Calculated properties

trigonal Ga3Al3P2Sb4 in P3m1, no. 156 by GGA-PBEsol -> shear modulus (Hill average) 31.29 GPa, Young's modulus (Hill average) 79.65 GPa, elastic constant C11 100.4 GPa, elastic constant C12 39.17 GPa, elastic constant C13 29.15 GPa, elastic constant C33 131.5 GPa
cubic W3Ti in Pm-3n, no. 223 by PET-OMAD-S (machine-learned potential) -> longitudinal speed of sound in a polycrystal 5.150 km/s, transverse speed of sound in a polycrystal 2.815 km/s, elastic Debye temperature 372.1 K
Mg3CdO4 in Cmmm by BEEF-vdW (remark: without LO-TO splitting) -> highest zone-center phonon 557 cm-1
trigonal CsKHgF6 in P3m1, no. 156 by r²SCAN (remark: doubtful: two programs disagree under PBEsol) -> lattice constant c 4.897 Å, mean distance from the K site to its 12 nearest neighbours 3.029 Å
tetragonal AgCd2InS4 in I-42m, no. 121 by PET-MAD-S 1.6 (machine-learned potential) -> elastic constant C44 19.27 GPa, Poisson's ratio (Hill average) 0.394, longitudinal speed of sound in a polycrystal 3.947 km/s, transverse speed of sound in a polycrystal 1.649 km/s, elastic Debye temperature 190.0 K
rhombohedral NaLiSn2Cl6 in R3, no. 146 by r²SCAN -> calculated smallest direct gap 4.165 eV
monoclinic VGe in Cm, no. 8, at 3 GPa by r²SCAN -> volume 15.0 Å³/atom
monoclinic ZrPtSTe3 in Pm, no. 6 by GGA-PBEsol -> calculated band gap 0.00 eV
monoclinic ordered InAs0.2Sb0.8 in Cm, no. 8 by PET-MAD-S 1.6+D3(BJ) (machine-learned potential) -> elastic Debye temperature 200.0 K
triclinic IBrCl2 in P-1, no. 2, at 8 GPa by HSE06+D3 (remark: without LO-TO splitting) -> highest zone-center phonon 349 cm-1
orthorhombic PtNO2F6 in Cmmm, no. 65, at 2 GPa by rVV10 -> lowest optical phonon at the zone centre (negative if imaginary) -36.84 cm⁻¹
cubic Ba2GaNbO6 in Fm-3m, no. 225, +1.5% biaxial strain in the (111) plane by optB88-vdW -> energy relative to the unstrained cell 6.250 meV/atom, mean in-plane stress, positive in tension 4.802 GPa